{"formula": "Ga dangling bond with As, As, O back bonds plus an extra Cl, near the interface of Al2O3 and cation-terminated In0.5Ga0.5As(001)", "case": "0.3 Å into In0.5Ga0.5As from its cation-terminated (001) underside, which forms interface 2 with Al2O3", "xc": "DFT (r2SCAN)", "remark": "one site in one model; one charge is only metastable; a lower structure may be missing; the passivant also bonds to other atoms; the same calculation in HSE06 missed its lab check", "0/-2 trap level above the In0.5Ga0.5As valence band edge [eV]": 1.01}